Formula, Symmetry, Case, Method, Remark, Surface formation energy [J/m^2]
Mn2Co3Al (010), "Cmmm, no. 65", -, r2SCAN, -, 2.3
HfPt2 (311), "Fm-3m, no. 225", -, r2SCAN, perhaps lowered by a distortion, 1.0
Gd25Rh53 (0001), "P-3m1, no. 164", -, r2SCAN, -, 1.8
Fe2Co3Ga (11-20), "P-3m1, no. 164", -, r2SCAN, -, 2.4
K3Pd8Hg (0001), "P6_3/mmc, no. 194", -, r2SCAN, -, 0.7
Zn7Be24GeTe32 (110), "P-43m, no. 215", -, r2SCAN, -, 0.3
Nb9VO25 (101), "I-4, no. 82", -, r2SCAN, -, 0.9
Rh5Ge3, Pbam, (110) surface, r2SCAN, -, 1.7
LiMgAs (331), "F-43m, no. 216", -, r2SCAN+rVV10, -, 0.8
Tl7ReP8O16F16 (20-1), "C2/m, no. 12", -, r2SCAN+rVV10, perhaps lowered by a distortion, 0.3
Ba4Sb2Te (321), "I-42d, no. 122", -, r2SCAN, -, 0.5
Zn2Ga4Cr3Te12 (001), "C2/m, no. 12", -, r2SCAN+rVV10, -, 0.1